First-principles data

When Al₈SbAs₇ in F4̄3m, #216 is calculated with r2SCAN (remark: signs depend on the cell's orientation), the d14 is 1.6 pC/N. We ran r2SCAN + SOC on electron transport in CdCN₂ in R3̄m, #166 and found that its Seebeck coefficient S at T = 600 K and doping concentration 1e+18 cm⁻³ is -638 uV/K, its Seebeck coefficient S at T = 600 K and doping concentration 1e+19 cm⁻³ is -441 uV/K, its Seebeck coefficient S at T = 600 K and doping concentration 1e+20 cm⁻³ is -255 uV/K and its Seebeck coefficient S at T = 600 K and doping concentration 1e+21 cm⁻³ is -102 uV/K.